Calculated properties

Within G0W0@r2SCAN + r2SCAN+rVV10 relaxation energies, an interstitial titanium atom (Ti_i) in In4AsP3 (space group P-43m) (ordered alloy) (remark: a lower state may be missing; less sure for a partly filled d or f shell; a charge may not be stable; an unsure finite-size correction; not converged with the cell's size; not checked against measurements) is found to have a transition level above valence band (+4/+3) of 0.34 eV. A tin atom occupying a tellurium lattice site (Sn_Te) in α-molybdenum ditelluride was studied in G0W0@r2SCAN + r2SCAN+rVV10 relaxation energies (remark: a charge may not be stable; not converged with the cell's size; not checked against measurements), where its transition level above valence band (-1/-2) equals 0.89 eV. An O atom (bonded to 3 In and 1 Ga; to 3 In without the defect; 3.23 Å from the defect) at interstitial H (charge +1; as a hydroxyl; nearest metals Ga at 2.4 Å, In at 2.6 Å, In at 2.7 Å, In at 3.0 Å and Ga at 3.3 Å) in amorphous In-Ga-Zn oxide (In:Ga:Zn = 2:2:1) was studied in r²SCAN (remark: not checked against measurements; a learned potential made the glass; includes a lasting rearrangement of the glass; without the cell's charged background, about 0.2 eV higher per unit of positive charge; with the core hole its sign may differ), where its initial-state O 1s binding-energy shift (relative to its element's mean in the defect-free film) equals 0.13 eV and its initial-state O 1s binding-energy shift (relative to the same atom without the defect) equals 0.50 eV. Within HISS, H_i in amorphous InGaZnO4 (remark: a learned potential made the glass; not checked against measurements; some of its traps are shallow in r2SCAN, and may ionise in a larger cell) is found to have a standard deviation over samples of the transition level (+1/-1, between each charge's most stable site) of 0.20 eV. the reaction Ir(MeCp)* + O* → Ir(cyclo[C(CH2)CHCHCHCH])* + OH* on Ir(211) was studied in RPBE//rev-vdW-DF2 (remark: this method puts whole depositions too far uphill), where its reaction energy (each species adsorbed separately) equals -0.28 eV. An O atom (in C4H12HfO4; bonded to C and Hf; one of 3 alike) of reacted Hf(OMe)4 (split into C3H9HfO3 (on O) and CH3O (on Si)) on F-terminated amorphous SiO2 (4.1 F nm⁻²) (adsorption density 0.69 nm⁻²) was studied in r2SCAN on r2SCAN+rVV10 geometries (remark: one small patch, and a learned potential made the glass; the surface is metastable, as it has a lower form; other products may be lower), where its Bader charge of O (ground state) equals -1.22 e, its Bader charge of O (with the core hole, counting its charge) equals -0.70 e, its adsorbate's gain of Bader electrons with the core hole (which overstates the charge transfer) equals 0.11 and its range of the initial-state O 1s shifts over the like atoms (highest less lowest) equals 0.29 eV. Within ωB97M-V//r2SCAN+rVV10, the reaction Si(nPr)(OMe)3 → Si(nPr)(OMe)2* + OMe* (Si(nPr)(OMe)3 = trimethoxy(propyl)silane) on hydroxylated m-ZrO2(-111) with 4.5 bridging OH/nm² (1.33 nm² supercell) (remark: r2SCAN+rVV10 missed its lab check on barriers) is found to have a transition-state energy (relative to the separated reactants) of -1.78 eV. Within r2SCAN on r2SCAN+rVV10 geometries, a Hf atom (in C6H18HfN3; bonded to 3 N, and to 2 O of the surface) of the adsorbed product of the step Hf(NMe2)4 → Hf(NMe2)3* + NMe2* on bare w-ZnO(10-10) (adsorption density 0.75 nm⁻²) (remark: the product may have lower forms) is found to have a Bader charge of Hf (ground state) of 2.44 e, a Bader charge of Hf (with the core hole, counting its charge) of 2.44 e and an adsorbate's gain of Bader electrons with the core hole (which overstates the charge transfer) of 0.41. Within GGA-PBEsol, the Σ3 (55-1)/(117) [1-10] asymmetric tilt GB in bcc W (remark: the same calculation in r2SCAN missed its lab check) is found to have a grain boundary energy of 1.922 J/m². Within r2SCAN+rVV10 on rev-vdW-DF2 geometries, an ordered monolayer of the sulfonic acid C4H10O3S (R-SO3H → RSO3* + ½ H2, R = butyl) on bare Mo(110) substrate (remark: this kind of calculation missed its lab check) is found to have a packing density with the lowest energy per molecule (out of 3.58, 4.09 and 4.77) of 4.77 molecules/nm². Within DD-PBE0, F on O's site in amorphous In-Ga oxide (In:Ga = 1:1) (at an O site originally bonded to Ga at 1.83 Å, In at 2.09 Å, In at 2.10 Å, Fermi level at the conduction band minimum, against ½F2 and ½O2) (remark: a learned potential made the glass; not checked against measurements; one site in one model) is found to have a formation energy (charge +1) of -0.15 eV. Al in place of one Ti atom 3.1 Å below the Si/Ti-terminated TiSi(210) surface (axes b < c < a) was studied in BEEF-vdW on rescaled rev-vdW-DF2 geometries (remark: the same calculation in rev-vdW-DF2 missed its lab check on pure metals), where its substitution energy (Al taken from solid Al, Ti returned to solid Ti) equals 2.49 eV and its segregation energy (from the like site 5.1 Å deep, negative if this site is favored) equals -0.20 eV. Within ωB97M-V//r2SCAN+rVV10, the ligand transfer F* + BCl3 → Cl* + BFCl2, which hands Cl to a top Zr atom (originally bonded to 6 F; already with 2 Cl in place of as many F) on β-ZrF4(100) (1.54 nm² cell) (remark: not checked against measurements; includes a rearrangement after desorption; other bonds change too) is found to have a desorption energy of the gaseous product of -0.60 eV. ZrO2:Y (Pca2₁, 6.25% cation-site substitution, 1.56% of O sites vacant for charge balance) (ε_xx = ε_yy = -1% referred to the polar phase's (001) plane, this phase's own lowest-energy orientation, one SQS realization, Zr30Y2O63) was studied in r2SCAN+rVV10 (remark: not checked against measurements), where its energy relative to the polar Pca21 film equals 0.0 meV per formula unit. Within LAK on r2SCAN geometries, an O vacancy holding one H (charge 0; as H on metal; the missing O was bonded to 2 In and 1 Zn; nearest metals In at 2.3 Å, Zn at 2.5 Å, Zn at 2.6 Å, In at 2.7 Å and In at 2.8 Å) in a-InZnO (In:Zn = 1:5) (remark: not checked against measurements; a learned potential made the glass; the structure isn't a minimum in HSE06; this form is never the stable one in HSE06) is found to have a standard deviation of the whole ESR pattern from In, Ga and H hyperfine splittings of 248.9 mT, a standard deviation of the whole ESR pattern from In, Ga and H hyperfine splittings (without the nucleus that adds most) of 9.5 mT and a participation ratio of the spin (as a share of a cell of about 150 atoms) of 0.054. ZrSi2-type hafnium disilicide was studied in RPBE + Boltzmann transport (remark: the same calculation in r2SCAN missed its lab check), where its phonon-limited resistivity at 295 K (along a) equals 15.4 μΩ cm, its phonon-limited resistivity at 295 K (along b) equals 40.4 μΩ cm, its phonon-limited resistivity at 295 K (along c) equals 13.1 μΩ cm and its phonon-limited resistivity at 295 K (averaged over directions) equals 18.1 μΩ cm. Within HSE06 on r2SCAN+rVV10 geometries, a free-standing (-101) film of 8 cation layers cut from monoclinic (P21/c) HfO2 (with 1 × (O replaced by 2 F) on each face per 35 Å² cell) (remark: not checked against measurements; the k-mesh can miss a band edge) is found to have an electron affinity (from the bulk band edge, mean of both faces) of 3.87 eV. a Si dangling bond backed by two O and one Si near the SiO2/Si(110) interface (1.4 Å into the amorphous SiO2 from interface 1, total charge 0, reaction: Si• + HF → Si-F + H) was studied in r²SCAN (remark: one path at one site in one model; the released atom ends up bonded, not free; not checked against measurements), where its reaction energy (final less initial state) equals -1.21 eV. Within scalar-relativistic r2SCAN, an isolated system of one neutral magnesium atom and one neutral niobium atom (most stable electronic state found) is found to have an energy of the next electron configuration found above the lowest (0.9 Å apart) of 0.69 eV, an energy of the next electron configuration found above the lowest (1 Å apart) of 0.81 eV, an energy of the next electron configuration found above the lowest (1.1 Å apart) of 0.39 eV, an energy of the next electron configuration found above the lowest (1.2 Å apart) of 0.37 eV, an energy of the next electron configuration found above the lowest (1.3 Å apart) of 0.41 eV and an energy of the next electron configuration found above the lowest (1.4 Å apart) of 0.09 eV. The reaction In (adatom) + Si (top layer) → In (top layer) + Si (adatom) (an adatom's exchange into the top layer) on clean Si(001)-(2×1) under −3.0% biaxial strain (2.22 nm² surface cell) was studied in HSE06-D3(BJ)//r2SCAN+rVV10 (remark: not checked against measurements; its electronic state is in doubt), where its reaction energy (to the product, at the best site found) equals 1.15 eV. An In atom (bonded to 6 O; 3.35 Å from the defect) at interstitial H (charge -1; as a hydroxyl; nearest metals Zn at 2.6 Å, Ga at 2.6 Å, Ga at 2.7 Å, In at 3.3 Å and In at 3.3 Å) in amorphous 1:3:2 indium-gallium-zinc oxide was studied in LAK on r2SCAN geometries (remark: such values missed their lab check, which had only other elements; a learned potential made the glass; metals trap two of the electrons, and in HSE06 such forms are almost never as stable as charge +1), where its quadrupole coupling C_Q of ¹¹⁵In equals 301 MHz. Within HSE06-D3(BJ)//r2SCAN+rVV10, the reaction HfI2* + F* + HI(g) → HfI3* + HF(g) at a top Hf atom (originally bonded to 6 F) on amorphous HfF4 model (1.39 nm² surface cell) (remark: not checked against measurements; a state may be metastable; one site of one small amorphous model) is found to have a reaction energy of the ligand's uptake of 0.42 eV. Within r2SCAN+rVV10, nickel (111) surface, bare before adsorption, with 6.4 × 10¹⁴ S atoms/cm² adsorbed (0.62 nm² surface cell) (remark: its electronic state is in doubt; this method missed its lab check on level shifts) is found to have a work function of 5.72 eV and a change in work function from the unmodified surface of 0.78 eV. Within scalar-relativistic CCSD(T), an isolated system of one neutral tin atom and one neutral lanthanum atom (different orbitals for different spins, lowest state found) (remark: unlike r2SCAN's) is found to have a net number of unpaired spins (0.6 Å apart) of 5.